DFT results

r2SCAN+rVV10 predicts that AlN (wurtzite), Y content 16.7% of cation sites ((0001) film at +1% biaxial strain, one quasi-random Al40Y8N48 cell, single domain) (remark: not checked against measurements) has a piezoelectric stress constant e33 of 1.97 C m⁻², a piezoelectric stress constant e31 of -0.68 C m⁻², a piezoelectric stress constant e15 of -0.32 C m⁻² and a substrate-clamped piezoelectric coefficient (e31,f) of -1.51 C m⁻². r²SCAN gives Al0.75Sc0.25N (wurtzite), B content 8.33% of cation sites ((0001) film at +2% biaxial strain, one quasi-random Al32Sc12B4N48 cell, single domain) (remark: not checked against measurements) a piezoelectric stress constant e33 of 2.75 C m⁻², a piezoelectric stress constant e31 of -0.50 C m⁻², a piezoelectric stress constant e15 of -0.10 C m⁻² and a substrate-clamped piezoelectric coefficient (e31,f) of -2.08 C m⁻².